First-principles data

polar orthorhombic (Pca21) ZrO2 with Ca on 6.25% of the cation sites and compensating vacancies on 3.12% of the O sites ((001) film at +2% biaxial strain, one quasi-random Zr30Ca2O62 cell, uniform polarization reversal with the polar and spacer layers swapping roles) was studied in HSE06 on r²SCAN+rVV10 geometries (remark: not checked against measurements; the polar phase is strongly distorted), where its energy barrier to polarisation reversal, ΔE_b equals 17.6 meV per formula unit.
Within ωB97M-V/SMD//B3LYP-D4, the third intermediate in the aqueous cleavage of the Si-O bond of SiF3-OZr(OH)3 (a cluster model of a silicate of Zr) by OH⁻ (3 further explicit waters, etchant at 1 mol/L, associative path; at this point: adduct) is found to have a WBI(Si–O_leaving) of 0.45, an IAO atomic charge at the Si centre of 1.93 e and a charge of the departing O atom in the intrinsic atomic orbital basis of -0.83 e.
Within r²SCAN, an interstitial H atom near the interface of SiO2 with GaN(1-100) (1.3 Å into the GaN from interface 2, bonded to 1 N at charge +1, bonded to 3 Ga at charge -1, Fermi level at the VBM of GaN, against H2 molecules) (remark: one site in one model; the H stays a proton, with its electrons on the stack's own atoms; not checked against measurements) is found to have a formation energy, charge state 0 of 1.95 eV.
Within CCSD(T)//ωB97X-D3(BJ), the gas-phase dissociation BMe2(acac) → BMe(acac) + CH3 (acac: acetylacetonato) (remark: not checked against measurements) is found to have a bond cleavage energy at 0 K of 2.26 eV.
the reaction of aqueous HF2⁻ with Si(SiH3)3-Br (a cluster model of Si after halogen etching) that breaks the Si-Br bond (associative pathway, 3 additional explicit waters, etchant concentration 1 mol/L) was studied in ωB97M-V/SMD//B3LYP-D4 (remark: this method missed its lab check; rough, as its top isn't a saddle), where its gas-phase electronic contribution to the activation free energy at 25 °C equals -103.5 kJ/mol, its implicit-solvent correction to the activation free energy at 25 °C equals 62.1 kJ/mol, its ΔZPVE term in ΔG‡ (25 °C) equals 7.3 kJ/mol, its thermal enthalpy contribution to ΔG‡ at 25 °C equals 2.8 kJ/mol and its entropic contribution (−TΔS‡) to the Gibbs free energy of activation at 25 °C equals 47.8 kJ/mol.
Within r²SCAN, cubic BeSe (beryllium selenide) (No. 216) (under (111)[1-10] shear, all other stress components relaxed) is found to have an ε_⊥ (normal to the slip plane) at shear strain γ = 38.5% of 1.6 % and an ε_⊥ (normal to the slip plane) at shear strain γ = 39.4% of 2.0 %.
Within RPBE on r²SCAN+rVV10 geometries, ferroelectric orthorhombic (Pca2_1) Hf0.5Zr0.5O2(111) sandwiched between short-circuited Rh(111) electrodes (6 cation planes thick, ordered alloy, fcc Rh strained to fit the film, abrupt single-domain model, polarization counted from cubic fluorite, with 1/2 O removed and 1/2 N added for each outermost cation at its top interface, polarized away from the top interface) (remark: not checked against measurements) is found to have a ΔΦ_Bn (top interface, vs. stoichiometric interface) of -0.19 eV.
An Al atom (in AlCl2; bonded to 2 Cl, and to 2 O of the surface) of reacted AlCl3 (split into AlCl2 (on O) and CH3Cl (with CH3 from the slab, with no bond to the surface)) on (101)-oriented α-cristobalite SiO2 with 4.9 × 10¹⁴ surface OCH3 groups/cm² (coverage = 0.61/nm2) was studied in r²SCAN ΔSCF on r²SCAN+rVV10 geometries (remark: not checked against measurements; other products may be lower), where its shift in Al 2p3/2 core ionisation energy relative to aluminum attached to 3 Cl in AlCl3 gas equals -2.84 eV, its initial-state contribution to the Al 2p3/2 core-level shift relative to Al bonded to 3 Cl in gas-phase AlCl3 equals -2.11 eV and its screening contribution to the Al 2p3/2 binding energy shift with respect to Al bound to 3 Cl atoms in gaseous AlCl3 equals -0.73 eV.
the first transition state in the aqueous oxidation of the Si-Ge bond of SiH2(GeH3)-GeH3 (a cluster model of SiGe) by H2O2 (2 further explicit waters, etchant at 1 mol/L, multistep oxidation; at this point: Si-O forms and 2 H transfers) was studied in B3LYP-D4/C-PCM, where its r(Si–Ge_leaving) equals 2.542 Å, its magnitude of the imaginary frequency ν‡ equals 186 cm^-1, its interatomic distance r(Si-O) for the developing bond equals 1.905 Å and its angle between the forming bond and the leaving-group bond equals 177 degrees.
A Ga atom (bonded to 4 O; 2.94 Å from the defect) at interstitial H (charge -1; as H on metal; nearest metals Ga at 1.7 Å, In at 1.9 Å, In at 2.4 Å, Ga at 2.9 Å and Ga at 3.4 Å) in a-InGaO (In:Ga = 1:2) was studied in r²SCAN (remark: such values missed their lab check; a learned potential made the glass; usually not the lowest form at this charge; the sign means little, as η is near 1), where its NQCC C_Q for Ga-71 equals 9.8 MHz and its quadrupole asymmetry parameter η equals 0.91.
Within GGA-PBEsol, substitutional Ir on the W site at the 1/2⟨111⟩ 71° mixed dislocation in cubic W (tungsten) (No. 229) (1/2⟨111⟩(110) slip system, dislocation line along ⟨111⟩, one defect every 8.2 Å along the dislocation) is found to have a d_NN(Ir) at the dislocation core of 2.49 Å, a Loewdin partial charge of the iridium atom at the dislocation core of 0.30 e, a separation between the most favourable binding site and the centre of the dislocation core of 1.3 Å and an excess Voronoi volume of its most stable site in the clean dislocation core of -3.1 %.
Within r²SCAN, Si self-diffusion along the Σ19 (331)[1-10] symmetric tilt grain boundary in diamond-cubic Si (in the 0 charge state) (remark: not checked against measurements; not relaxed in its magnetic state) is found to have an activation energy difference relative to bulk diffusion, along the easiest direction of -1.21 eV.
Within r²SCAN ΔSCF, interstitial Rh in zinc-blende GaAs (F-43m) (charge -1, atom: As with 4 Ga at 2.40 to 2.55 Å and 1 Rh at 2.47 Å, 2.5 Å from the defect) (remark: such values missed their lab check; one k-point can split like atoms by about 0.3 eV) is found to have a binding-energy shift of the As 3d photoemission peak from its position in the defect-free material of -0.57 eV, an initial-state term of ΔE_B(As 3d) (defective minus perfect crystal) of -0.43 eV and a final-state term of the As 3d CLS (referenced to the defect-free bulk) of -0.14 eV.
Within r²SCAN on r²SCAN+rVV10 geometries, intact adsorbed HCl on bare anatase-phase TiO2 (101) substrate (coverage = 0.86/nm2) is found to have an adsorption-induced vacuum level shift ΔE_vac (relative to the surface without adsorbate) of 0.03 eV.
Within RPBE on rescaled r²SCAN geometries, P trapped at a vacancy in Pd (Fm-3m) (P next to 8 Pd) (remark: not checked against measurements; run without spin, though r2SCAN would give the crystal moments) is found to have a ZPE-uncorrected E_bind(P_i–vacancy) with attraction taken as positive of 0.70 eV and an energy released when the vacancy captures an interstitial P atom (positive if exothermic, with r²SCAN zero-point correction) of 0.75 eV.
Within RPBE on r²SCAN geometries, solute Cr atoms in cubic TiC (titanium carbide) (No. 225) (rich limits from the elemental reference phases or the onset of spontaneous vacancy formation, neglecting secondary compound phases) (remark: not checked against measurements) is found to have an equilibrium activation energy for diffusion by the interstitial mechanism, relative to its most stable site (Ti-rich limit) of 6.18 eV and an equilibrium activation energy for diffusion by the interstitial mechanism, relative to its most stable site (C-rich limit) of 6.69 eV.
NbBr5 on the Si-terminated (10-12) surface of NbSi2 precovered with 6.5 Br/nm² (A = 1.53 nm²) was studied in r²SCAN+rVV10//rev-vdW-DF2 (remark: the same calculation in rev-vdW-DF2 missed its lab check on clean surfaces; the surface itself rearranges), where its adsorption energy, with more negative values meaning stronger binding equals -0.60 eV.
Ca on Ga's site next to a vacancy of Ga in beta-Ga2O3 (C2/m) (on the Ga site with 4 O neighbours at a mean 1.84 Å and the Ga site with 4 O neighbours at a mean 1.84 Å, net spin 4 μB at charge +2 and 3 μB at charge +1, in a metastable form at charge +1) was studied in HSE (remark: it has rearranged away from the named sites; one charge is never the lowest (negative U); the same atoms are lower as another defect; the spin is unsure), where its (2+/+) CTL above the VBM equals 0.75 eV and its (2+/+) CTL below the CBM equals 3.46 eV.
polar orthorhombic (Pca21) ZrO2 with Sc on 12.5% of the cation sites and Mo on 6.25% of the cation sites (stress-free, one quasi-random Zr26Sc4Mo2O64 cell, lowest unconstrained path found for polarization reversal in 32 formula units) was studied in r²SCAN (remark: not checked against measurements), where its energy barrier to polarisation reversal, ΔE_b equals 10.6 meV per formula unit.
Within r²SCAN molecular dynamics, a recoiling S atom in MoS2 (2H polytype, bonded to 3 Mo, 150-atom cell at 0 K, at r2SCAN+rVV10's lattice, kicked along [-0.18 -0.82 1 0.12], 50° from pointing at a bonded neighbour, on a line that passes 0.8 Å from the Mo atom 3.9 Å ahead) is found to have a max. PKA displacement (E_PKA = 6.91 eV) of 1.27 Å, a max. PKA displacement (E_PKA = 9.95 eV) of 1.91 Å, a max. PKA displacement (E_PKA = 11.9 eV) of 2.44 Å, a max. PKA displacement (E_PKA = 14.3 eV) of 2.79 Å, a max. PKA displacement (E_PKA = 17.2 eV) of 3.14 Å and a max. PKA displacement (E_PKA = 20.6 eV) of 4.13 Å.
the reaction HCOOH* → COOH* + H* on Rh(211) precovered with 1.7 (Cp) per nm² (1.78 nm² cell) was studied in r²SCAN+rVV10//rev-vdW-DF2 (remark: the same calculation in rev-vdW-DF2 missed its lab check on clean surfaces' barriers; the barrier may be too high, as the path starts above the reactants' lowest state; the layer rearranges into a higher form than its reference, and a lower one may exist; the search may have missed a lower arrangement of the layer; the saddle is mainly another motion than the bond's breaking; the slab's lower magnetic state isn't used), where its E_TS − E_IS, with the adsorbed reactant as initial state equals 0.34 eV and its reverse reaction barrier with respect to separately adsorbed products equals 1.18 eV.
Within HSE06-D3//r²SCAN+rVV10, Cr(CO)6 adsorbed on bare monoclinic HfO2(-111) (coverage 0.76 per nm², intact) (remark: not checked against measurements) is found to have an E_ad (negative values indicate attraction to the surface) of -1.58 eV.
Ta_6/ZrN(100) (clean surface) (lowest-energy isomer identified, without surface reaction) was studied in r²SCAN+rVV10 (remark: this method missed its lab check; a larger cell may hold a lower, longer shape; the program warned about an electronic state), where its detachment energy of one atom to an isolated adatom equals 2.56 eV.
Within r²SCAN+rVV10 on r²SCAN geometries, an additional Ir atom in carbon-doped oxide (SiCOH) with one methyl per Si atom (E_F = E_g/2 above the VBM) (remark: not checked against measurements; the glass is a bond-switching model) is found to have a most stable charge state of 0.00 e.